DFT results

| compound | theory | remark | common logarithm of an upper bound on the second-order rate coefficient in cm³ molecule⁻¹ s⁻¹ at 100 °C in the infinite-pressure limit | common logarithm of an upper bound on the second-order rate coefficient in cm³ molecule⁻¹ s⁻¹ at 200 °C in the infinite-pressure limit | common logarithm of an upper bound on the second-order rate coefficient in cm³ molecule⁻¹ s⁻¹ at 300 °C in the infinite-pressure limit | common logarithm of an upper bound on the second-order rate coefficient in cm³ molecule⁻¹ s⁻¹ at 400 °C in the infinite-pressure limit |
|---|---|---|---|---|---|---|
| gas-phase reaction Sn(OH)Cl + H2O → Sn(OH)2 + HCl | collision-limit rate theory on r2SCAN-D4//ωB97X-D3(BJ) | the same calculation in ωB97M-V missed its lab check on rates; no saddle was found, and the real rate may be far lower | -18.7 | -16.8 | -15.5 | -14.6 |